Simulation summary

Formula & Space group & Method & ΔE$_{f}$ [eV/atom] \\
\hline
triclinic Cu$_{2}$InScSe$_{3}$S & P1, No. 1 & LDA & -0.76 \\
tetragonal In$_{4}$SnGeS$_{2}$ & I-4, No. 82 & HSE06 & -0.26 \\
CdSnS3 & Pnma & PBEsol & -0.38 \\
La3TaO7 & C2221 & HSE06 & -3.49 \\